Simulation summary

With hybrid DFT (HSE06), we obtain for the (001) surface plane of oldhamite (calcium sulfide) (14.1 Å thick) an EA of 1.98 eV. With optB88-vdW, we obtain for the (11-20) surface plane of Ga2NP (space group R3m, #160) (3.5 Å thick) an EA of 3.55 eV. With DFT (PBEsol), we obtain for the (110) surface plane of chalcopyrite cadmium germanium arsenide (space group I-42d, #122) (8.4 Å thick) an EA of 4.44 eV. Calculations on a freestanding sheet of In2Te5 (diindium pentatelluride) (space group Cmc21, #36) (2-layer stack) with DFT (PBEsol) yield an EA of 4.15 eV.